DFT (PBEsol) run on tetragonal SnIn3 [I4/mmm], (100) facet, 7.0 Å film (remark: doubtful) finished: density of states within about 0.2 eV of the Fermi level = 0.622 states/eV per atom